First-principles data

We ran optB88-vdW on Pt₆LiPd₃ in Pm and found that its density of states within about 0.4 eV of the Fermi energy is 1.150 states/eV per atom.